Simulation summary

Q: What does MACE-MPA-0 (machine-learned potential) give for orthorhombic HfNbO4 (space group Pmmn)?
A: The formation energy is -3.1 eV/atom.